Calculated properties

[ωB97M-V//ωB97X-D3(BJ)] gas-phase dissociation Ir(acac)(chd)⁻ → Ir(chd)⁻ + acac, acac: acetylacetonato, chd: 1,3-cyclohexadiene (remark: not checked against measurements): dissociation energy at 0 K = 4.62 eV
[RPBE//rev-vdW-DF2] Al(C2H5)2Cl* → Al(C2H5)2* + Cl* on Al/Ni-terminated NiAl(110) (remark: this method puts whole depositions too far uphill): reaction energy (each species adsorbed separately) = 0.24 eV
[optB88-vdW//rev-vdW-DF2] Si3H8* dissociation into SiH3SiH2* and SiH3* on the Co/Si-terminated CoSi(100) surface (remark: not checked against measurements; an adsorbate has partly split): reaction energy (each species adsorbed separately) = -0.19 eV
[DFT-PBEsol] a 5-atom Mo cluster on Ti(0001) (remark: the slab's magnetism may be an artefact; the same calculation in r2SCAN+rVV10 missed its lab check; reactions weren't searched for, so a lower one may exist): energy of a form that breaks surface bonds, relative to the lowest intact form = -0.01 eV
[DFT-r2SCAN] ZB GaAs, point defect V(As), net spin 0 μB at charge +1 and 1 μB at charge 0 (remark: one charge is never the lowest (negative U); such values missed their lab check): relaxation energy (charge +1, from the geometry of charge 0) = 0.35 eV, Huang Rhys factor (charge +1, from the geometry of charge 0) = 31, effective phonon energy (charge +1, along the +1/0 configuration coordinate) = 11 meV, relaxation energy (charge 0, from the geometry of charge +1) = 0.45 eV, Huang Rhys factor (charge 0, from the geometry of charge +1) = 37, effective phonon energy (charge 0, along the +1/0 configuration coordinate) = 12 meV
[r²SCAN + T-matrix and Boltzmann transport] zinc-blende AlP [F-43m], Ge on Al's site, charge +1, no free-carrier scattering, 1e20 defects/cm³ (remark: this method missed its lab check on dopants that give free carriers; the defect's scattering is probably a little low): lattice thermal conductivity at 300 K (with only the defect's force-constant change) = 94.8 W/(m K)
[ωB97X-D3(BJ)] gas-phase reaction HfCp2Cl2 + HOSiH2OSiH2OH → Hf(OSiH2OSiH2OH)CpCl2 + CpH, path: direct proton transfer from the second OH; second reactant: a molecular model of a pair of neighbouring silanols; surface modeled: silica: transition-state entropy at 298 K and 1 bar (relative to the separated reactants, singlet path, step 2 of 2) = -213.5 J/(mol K), zero-point contribution to the transition-state enthalpy (relative to the separated reactants, singlet path, step 2 of 2) = -5.1 kJ/mol
[a mean-field microkinetic model on r²SCAN+rVV10//rev-vdW-DF2 (worse than guessing on published processes)] thermal AB-cycle ALD of NbSi2 (A = NbF5, B = SiH2Cl2) on Si-terminated NbSi2(10-12), doses: 10 Pa for 2 s then 100 Pa for 10 s, with 5 s purges (remark: this model missed its lab check; some by-products' volatility is assumed; saturation is unsure, as dense layers rebuild the surface; no growth of NbSi2, with solid Nb3Cl8 favoured; that may be false, as this functional puts deposition too far uphill): net Nb growth per cycle (100 °C) = 0.00 atoms/nm², net Si growth per cycle (100 °C) = 0.00 atoms/nm²
[scalar-relativistic PBE0] free pair of neutral iron and rubidium atoms, lowest electronic state found, head-on collision, by centre-of-mass energy (remark: not checked against measurements): distance of closest approach (at 1 eV) = 2.137 Å, distance of closest approach (at 3 eV) = 1.868 Å, distance of closest approach (at 10 eV) = 1.558 Å, distance of closest approach (at 30 eV) = 1.293 Å, distance of closest approach (at 100 eV) = 1.023 Å, distance of closest approach (at 300 eV) = 0.802 Å
[r²SCAN+rVV10] zinc blende Al0.67Sc0.33N with Lu on 8.33% of the cation sites, stress-free, one quasi-random Al28Sc16Lu4N48 cell: effective coordination number of Al = 4.0, mean bond length of Al = 1.919 Å, effective coordination number of Sc = 4.0, mean bond length of Sc = 2.079 Å, effective coordination number of Lu = 4.0, mean bond length of Lu = 2.150 Å
[B3LYP-D4/C-PCM] third transition state in the aqueous oxidation of the Ge-Si bond of GeH(GeH3)2-SiH3 (a cluster model of SiGe) by HO2⁻, 3 further explicit waters, etchant at 1 mol/L, multistep oxidation; at this point: Ge-O forms and O-O breaks: Ge-Si distance (bond to the leaving group) = 5.147 Å, magnitude of the imaginary frequency = 381 cm-1, Ge-O distance (forming bond) = 2.758 Å, angle between the forming bond and the bond to the leaving group = 14 degrees
[binary-encounter-Bethe (BEB) theory on Hartree-Fock orbitals with an ωB97M-V threshold] gaseous Ir(MeCp)(CO), name: carbonyl(methylcyclopentadienyl)iridium (remark: not checked against measurements; Hartree-Fock's electronic state may differ from DFT's; a ground state's spin is unsure): total electron-impact ionization cross section at 8 eV = 0.203 Å², total electron-impact ionization cross section at 10 eV = 0.841 Å², total electron-impact ionization cross section at 12 eV = 1.88 Å², total electron-impact ionization cross section at 15 eV = 3.80 Å², total electron-impact ionization cross section at 20 eV = 7.86 Å², total electron-impact ionization cross section at 30 eV = 14.3 Å²
[r²SCAN+rVV10] a free-standing (011) film of 8 cation layers cut from monoclinic (P21/c) HfO2, with 2 × (O replaced by 2 F) on each face per 37 Å² cell (remark: the same calculation in HSE06 missed its lab check; the k-mesh can miss a band edge): ionisation energy (from the bulk band edge, mean of both faces) = 9.76 eV
[PBE0-D3(BJ)//ωB97X-D3(BJ)] gas-phase dissociative electron attachment e⁻ + Rh(MeCp)2 → Rh(MeCp) + MeCp⁻ (remark: not checked against measurements): thermochemical threshold energy at 0 K = 2.20 eV
[DFT-r2SCAN] amorphous In-Zn oxide (In:Zn = 1:1), Zn atom (bonded to 4 O; 2.89 Å from the defect) at interstitial H (charge +1; as a hydroxyl; nearest metals In at 2.5 Å, In at 2.7 Å, In at 2.7 Å, Zn at 2.8 Å and Zn at 2.9 Å) (remark: such values missed their lab check; a learned potential made the glass; includes a lasting rearrangement of the glass): quadrupole coupling C_Q of ⁶⁷Zn = -9.4 MHz, field-gradient asymmetry η = 0.43
[ωB97M-V//ωB97X-D3(BJ)] the gas-phase dissociation CrOBr3⁻ → CrOBr2⁻ + Br (remark: not checked against measurements; unsure, as CCSD(T) disagrees): dissociation energy at 0 K = 2.81 eV